When the neutral Sn vacancy (next to 2 Sn) in triclinic Sn₃AuSr₃ in #2 (supercell size: 28 atoms, reference: pure elements) is calculated with r2SCAN, the formation energy is 1.95 eV.
We ran PBEsol on the neutral vanadium vacancy in tetragonal ZnRu₂V in #123 (supercell size: 32 atoms, reference: pure elements) and found that its formation energy is 4.16 eV.
We ran mBEEF on a neutral Ti-on-Nb antisite defect (site 2 of 3) in monoclinic Nb₃Ti₄ in #11 (Nb-rich limit, 28-atom supercell) (remark: doubtful: it includes the strain energy of another functional's geometry) and found that its formation energy is -0.08 eV.
When a neutral C-on-Si antisite defect in hexagonal AuV₄SiC₂ in #187 (supercell size: 32 atoms, reference: pure elements) is calculated with rMS-RPBEl (remark: doubtful: it includes the strain energy of another functional's geometry), the formation energy is 2.68 eV.
We ran MACE-MPA-0 (machine-learned potential) on neutral interstitial Cu in tetragonal Cu₂BeCl₄ in #121 (supercell size: 35 atoms, reference: pure elements) and found that its formation energy is 1.68 eV.
When neutral interstitial S in triclinic H₈CdC₄N₆S₄ in #2 (supercell size: 46 atoms, reference: pure elements) is calculated with rev-vdW-DF2, the formation energy is 1.21 eV.
We ran HSE06 on the neutral P vacancy in orthorhombic ZnCaSrPAs in #36 (supercell size: 30 atoms, reference: pure elements) (remark: doubtful: it includes the strain energy of another functional's geometry) and found that its formation energy is 3.69 eV.
When a neutral In-on-Ga antisite defect (10-fold site) in rhombohedral Ga₈InAg₆ in #148 (supercell size: 30 atoms, reference: pure elements) is calculated with HSE06 (remark: doubtful: it includes the strain energy of another functional's geometry), the formation energy is 0.25 eV.
When neutral interstitial Ba in hexagonal Al₆Ba₅ in #187 (Al-rich limit, 33-atom supercell) is calculated with PBEsol, the formation energy is 1.95 eV.
We ran PBEsol on the neutral Te vacancy in monoclinic TlKTeSe₄ in #8 (supercell size: 28 atoms, reference: pure elements) and found that its formation energy is 1.34 eV.
We ran PBEsol on the neutral Mg vacancy in trigonal Mg₂K₂Si₂O₇ in #162 (supercell size: 39 atoms, reference: pure elements) and found that its formation energy is 9.23 eV.
When the neutral Se vacancy (next to 1 Ag and 3 In) in rhombohedral In₄AgSbSe₈ in #160 (supercell size: 28 atoms, reference: pure elements) is calculated with r2SCAN+SOC (remark: doubtful: it includes the strain energy of another functional's geometry), the formation energy is 2.72 eV.
When a neutral Mg vacancy in MgSc2Zn in P4/mmm (32-atom cell, from the pure elements) is calculated with SevenNet-0 (machine-learned potential), the formation energy is 1.16 eV.
We ran PET-OMAD-S+D3(BJ) (machine-learned potential) on a neutral Ca-on-Sb antisite defect in trigonal Bi₂Ca₃Sb in #162 (supercell size: 36 atoms, reference: pure elements) and found that its formation energy is 1.37 eV.
We ran SOGGA11 on the neutral Cu vacancy (8-fold site) in orthorhombic Cu₃Sr₅ in #69 (Cu-rich limit, 32-atom supercell) (remark: doubtful: it includes the strain energy of another functional's geometry) and found that its formation energy is 0.53 eV.
When the neutral O vacancy in trigonal SnGeSiO₆ in #149 (supercell size: 27 atoms, reference: pure elements) is calculated with BLYP+D3(BJ) (remark: doubtful: it includes the strain energy of another functional's geometry), the formation energy is 4.22 eV.
When a neutral Mo vacancy (site 3 of 3) in WMo3S3Te5 in Pm (24-atom cell, from the pure elements) is calculated with SCAN+rVV10 (remark: doubtful: it includes the strain energy of another functional's geometry), the formation energy is 3.97 eV.
When the neutral Ti vacancy (site 1 of 2) in trigonal ordered Zr₀.₂Ti₀.₈Se₂ in #164 (supercell size: 45 atoms, reference: pure elements) is calculated with r2SCAN (remark: doubtful: it includes the strain energy of another functional's geometry), the formation energy is 6.65 eV.
We ran AM05 on a neutral Pd-on-Mo antisite defect in cubic PdMoHf₂ in #225 (supercell size: 32 atoms, reference: pure elements) (remark: doubtful: it includes the strain energy of another functional's geometry) and found that its formation energy is -0.90 eV.
When the neutral Hf vacancy in trigonal TaHfSSe₃ in #156 (supercell size: 24 atoms, reference: pure elements) is calculated with rVV10, the formation energy is 5.91 eV.
When a neutral Cu-on-Ag antisite defect in rhombohedral Cu₆Ag in #148 (Cu-rich limit, 28-atom supercell) is calculated with MACE-MPA-0 (machine-learned potential), the formation energy is 0.10 eV.
We ran LDA on the neutral Ni vacancy in tetragonal NiIr₃Si₂ in #115 (supercell size: 24 atoms, reference: pure elements) (remark: doubtful: it includes the strain energy of another functional's geometry) and found that its formation energy is 1.88 eV.
We ran r2SCAN on the neutral W vacancy (site 1 of 2) in monoclinic Ir₃Ru₃W₂ in #6 (supercell size: 32 atoms, reference: pure elements) and found that its formation energy is 4.45 eV.
When a neutral Sb interstitial in LaPtSbO6 in P312 (54-atom cell, from the pure elements) is calculated with MACE-MPA-0 (machine-learned potential), the formation energy is 1.76 eV.